DFT results

| compound | space group | method | remark | result |
|---|---|---|---|---|
| Y2S2Te | No. 164 | DFT-LDA | - | hole effective mass mh* harmonically averaged over directions 0.341 mₑ |
| SrPbSSe | No. 160 | mTASK | - | hole effective mass mh* harmonically averaged over directions 0.394 mₑ |
| SnZrSiGeO7 | No. 1 | optB88-vdW | doubtful | hole effective mass mh* harmonically averaged over directions 2.056 mₑ |
| Be4IrGa | No. 216 | DFT (PBEsol) | doubtful: the gap is so narrow that the bands may be inverted | hole effective mass mh* harmonically averaged over directions 0.227 mₑ |
| Rh2Bi2SeS | No. 4 | DFT (PBEsol) | doubtful: the gap is so narrow that the bands may be inverted | hole effective mass mh* harmonically averaged over directions 0.315 mₑ |
| Ba2Ag2Cd2S5 | No. 12 | SG4 | - | hole effective mass mh* harmonically averaged over directions 0.395 mₑ |
| Rb6OPo2 | No. 164 | DFT (PBEsol) | doubtful | hole effective mass mh* harmonically averaged over directions 0.796 mₑ |
| CdZn3Se2Te2 | Cm | DFT (r2SCAN) | - | hole effective mass mh* harmonically averaged over directions 0.286 mₑ |
| KRbLaBiSe4 | No. 10 | WC | doubtful | hole effective mass mh* harmonically averaged over directions 0.701 mₑ |
| Zn4SSeTe2 | No. 121 | vdW-DF3-opt1 | - | hole effective mass mh* harmonically averaged over directions 0.201 mₑ |
| Sr3TiSn2O9 | No. 164 | DFT (r2SCAN) | doubtful | hole effective mass mh* harmonically averaged over directions 1.097 mₑ |
| Rb2K2BeAsP | No. 160 | SCAN | - | hole effective mass mh* harmonically averaged over directions 1.912 mₑ |
| Sc2GaN3 | P-3m1 | DFT-LDA | - | hole effective mass mh* harmonically averaged over directions 0.641 mₑ |
| NaGaSnS4 | No. 82 | DFT (PBEsol) | - | hole effective mass mh* harmonically averaged over directions 0.993 mₑ; G_Hill 9.93 GPa; modulus of elasticity (Hill average) 25.79 GPa; C11 42.37 GPa; C12 12.01 GPa |
| In2TeS4 | I4/m | DFT (PBEsol) | doubtful | hole effective mass mh* harmonically averaged over directions 2.144 mₑ |
| Ag3AsS2Te2 | No. 5 | DFT (PBEsol) | doubtful | hole effective mass mh* harmonically averaged over directions 0.239 mₑ |